- nickel cobalt germanide (NiCo4Ge2) [R-3m], biaxially strained by +1.5% in the (0001) plane: PBEsol+DMFT calculated electronic band gap 0.00 eV
- Ag3AsSe3 [R3c], +1.5% biaxial strain in (0001), no Poisson relaxation: HSE06@PBE calculated electronic band gap 1.57 eV
- niobium pentoxide [C2/m], under +3% shear between [001] and [010]: DD-r2SCANH calculated electronic band gap 5.09 eV [experiment: unstrained Nb2O5 (phase not stated): band gap = 3.4 eV (approximate)]
- magnesium mercury zinc telluride (MgHg2Zn3Te6) [Pmm2], P = 4 GPa: PBEsol calculated electronic band gap 0.74 eV
- TiHf2VO8 [C222], -1% biaxial strain in the (100) plane: PBEsol calculated electronic band gap 0.00 eV
- intermetallic MoWIr4Al2 [P4/mmm]: PBEsol calculated electronic band gap 0.00 eV
- In2Te [Fmm2]: rSCAN calculated electronic band gap 0.00 eV
- beryllium magnesium telluride (BeMg6Te7) [R3]: PBEsol calculated electronic band gap 2.42 eV
- Bi2Te3O10 [C2/c], biaxially strained by -2.25% in the (001) plane: TASK calculated electronic band gap 3.53 eV
- aluminum niobate [P2/c]: GW (G0W0@r2SCAN) calculated electronic band gap 4.99 eV
- intermetallic Nb3Cr5 [Im-3m]: HSE06 calculated electronic band gap 0.00 eV
- Ga4TeSe3 [P63mc], under uniaxial strain of +1.5% in the [1-100] direction: r2SCAN+D4 calculated electronic band gap 0.74 eV